At the r²SCAN level, the (0001) surface plane of Ta₆Fe₇ in R-3m (top layer 2 Ta, then Ta) shows a work function of 4.1 eV.
At the r²SCAN level, the (101) surface plane of SrMnCuGe₂ in I-4m2 (top layer Sr, then Cu) shows a work function of 1.8 eV.
At the r2SCAN+rVV10 with HSE06 band edges level, As replacing Se in Rb₂Se₂ in P-62m (site 4h at 1/3 2/3 0.2) shows a unpaired electrons (charge +1) of 2, a unpaired electrons (charge 0) of 1 and a unpaired electrons (charge -1) of 0.00.
According to r2SCAN with HSE06 band edges, an interstitial H atom in Li₄Ta₃NbO₁₂ in R3 has a transition level above valence band (+1/0) of 4.23 eV and a transition level below conduction band (+1/0) of 0.95 eV.
According to r2SCAN+rVV10, a random solid solution of W₀.₇₅Hf₀.₂₅Se₂ in P6₃/mmc has a formation energy of -0.7 eV/atom.
At the r²SCAN level, the (110) surface plane of L12-ordered Fe₃Pt (top layer a half layer of Fe, then FePt) shows an outer atoms move out from slab middle (Fe) of -0.31 Å.
According to r2SCAN+rVV10 with HSE06 band edges, I vacancy in α-BeI2 in Ibam (in equilibrium with the phases into which the crystal would decompose) has a formation energy with Fermi level in mid gap of 2.00 eV.
At the r²SCAN level, the (100) surface plane of ZrSnTe in P4/nmm (top layer ZrSnTe, then ZrSnTe) shows a tensile surface stress averaged over directions of 1.0 N/m.
According to HSE06, Ge replacing P in Zn₇P₁₀ in Fdd2 (site 16b at 0.05 0.37 0.6) has a transition level above valence band (+1/0) of 0.52 eV, a transition level below conduction band (+1/0) of 1.60 eV, a transition level above valence band (0/-1) of 0.52 eV and a transition level below conduction band (0/-1) of 1.59 eV.
At the r2SCAN with HSE06 band edges level, interstitial H in RbH2PO3 in P21/c (in equilibrium with the phases into which the crystal would decompose) shows a formation energy with Fermi level in mid gap of 1.31 eV.
At the r2SCAN+rVV10 with HSE06 band edges level, an interstitial H atom in barium hexaselenohypodiphosphate in P2₁/c (in the growth that favours it most) (remark: further charges may be stable) shows a formation energy with Fermi level at valence band top (charge +1) of 0.29 eV, a formation energy with Fermi level at valence band top (charge 0) of 2.31 eV and a formation energy with Fermi level at valence band top (charge -1) of 3.48 eV.
At the r2SCAN+rVV10 with HSE06 band edges level, F replacing Te in CuCdAlTe₃ in Cm (site 2a at 0.83 0 0.61, in the growth that favours it most) shows a formation energy with Fermi level at valence band top (charge +1) of 1.90 eV, a formation energy with Fermi level at valence band top (charge 0) of 2.65 eV, a formation energy with Fermi level at valence band top (charge -1) of 3.18 eV, a formation energy with Fermi level at valence band top (charge -2) of 5.32 eV and a formation energy with Fermi level at valence band top (charge -3) of 6.90 eV.
According to r2SCAN+U, a random solid solution of CaMn₀.₂₅Ti₀.₇₅O₃ in Pnma has a mean sizes of spin moments in atomic spheres (Mn) of 2.57 μB.
According to r²SCAN, the (10-10) surface plane of LaPd₂Ga₃ in P6/mmm (top layer Pd, then 2 Ga) has a work function of 4.5 eV.
According to r2SCAN+rVV10 with HSE06 band edges, interstitial Cu in sulvanite-type copper tantalum telluride (in the growth that favours it most) has a formation energy with Fermi level at valence band top (charge +1) of 0.00 eV and a formation energy with Fermi level at valence band top (charge 0) of 1.33 eV.
At the r2SCAN with HSE06 band edges level, F on O's site in CaGeO3 in I41/a (site 16f at 0.07 0.33 0.03, in the growth that favours it most) shows a formation energy with Fermi level in mid gap of -0.03 eV.
According to r²SCAN, dilute-limit Cu incorporation in CoRu₇ in P-6m2 (remark: it replaces Co) has a heat of solution at saturation of 0.49 eV and a change of volume of 1.2 Å³ per solute atom.
At the r²SCAN level, the (110) surface plane of GdMn₄Al₈ in I4/mmm (top layer a half layer of Mn, then 2 Al) shows a tensile surface stress averaged over directions of 0.9 N/m.
According to r2SCAN+rVV10, CsCdAs in P4/nmm has a formation energy of -0.6 eV/atom.
According to HSE06, a S–vacancy defect pair (S(P)–V(P)) in indium phosphide has a binding energy (positive if they attract) (S_P(+1) + v_P(+1) → S_P–v_P(+2)) of -0.09 eV.
According to r2SCAN with HSE06 band edges, Si replacing B in Ga₇BN₈ in Cm (remark: Its formation energy is below zero at every Fermi level, so either the crystal takes up this defect in bulk, or a competing phase that would limit it isn't listed) has a transition level above valence band (+1/0) of 3.37 eV and a transition level below conduction band (+1/0) of 0.03 eV.
At the r2SCAN+rVV10 with HSE06 band edges level, Sc on Zr's site in ZrS2 in P63mc (remark: further charges may be stable) shows a transition level above valence band (0/-1) of 0.03 eV and a transition level below conduction band (0/-1) of 1.76 eV.
At the r2SCAN with HSE06 band edges level, C on N's site in ScWN3 in P21/m (site 2e at 0.63 0.25 0.11, in equilibrium with the phases into which the crystal would decompose) (remark: further charges may be stable) shows a formation energy with Fermi level in mid gap of 3.54 eV.
At the HSE06 level, a La–Y defect pair (La(Hf)–Y(Hf)) in ferroelectric orthorhombic hafnium oxide (remark: shallow levels aren't counted) shows a lowest stable charge of -2 e.
At the r2SCAN+rVV10 level, the (011) surface of Ba2P2S6 in P21/c (ending in BaS over S, from the bulk band edges) shows an electron affinity of 2.3 eV.
According to r2SCAN with HSE06 band edges, N replacing O in Ba₂GaNbO₆ in Fm-3m (in the growth that favours it most) has a formation energy with Fermi level in mid gap of 1.92 eV.
According to r²SCAN, the (02-21) surface of AlPO4-31 in R-3 (ending in half a plane of O over O, half a plane of O and O) has a filled surface states above valence top of 2.18 eV, an empty surface states below conduction bottom of 0.29 eV and a tensile surface stress averaged over directions of 0.1 N/m.
According to HSE06, diffusion of Sc-site In via Sc vacancies in bixbyite scandium oxide (-3 charge state) has a migration barrier (in all three dimensions) of 2.48 eV and a top of the highest hop in which the guest moves of 2.22 eV.
According to r2SCAN with HSE06 band edges, a F vacancy in CaSnF₆ in Fm-3m has a transition level above valence band (+1/0) of 5.14 eV, a transition level below conduction band (+1/0) of 2.96 eV, a transition level above valence band (0/-1) of 6.23 eV and a transition level below conduction band (0/-1) of 1.86 eV.
According to HSE06, the (001) surface plane of Ba₃Fe₂O₅Te in P4/mmm (top layer a half layer of Te, then Ba, from the bulk band edges) has an ionization potential of 5.9 eV.
According to PBE0, a N–Li defect pair (N(O)–Liᵢ) in α-quartz silica (remark: the host may rearrange around N_O–Li_i(-2); some electrons of N_O–Li_i(-2) may be the host's own) has a transition level above valence band (0/-2) of 8.00 eV.
At the r2SCAN with HSE06 band edges level, N replacing O in rubidium zirconium phosphate in R-3c (site 36f at 0.05 0.21 0.2) shows a transition level above valence band (+1/0) of 1.63 eV, a transition level below conduction band (+1/0) of 4.70 eV, a transition level above valence band (0/-1) of 2.61 eV and a transition level below conduction band (0/-1) of 3.72 eV.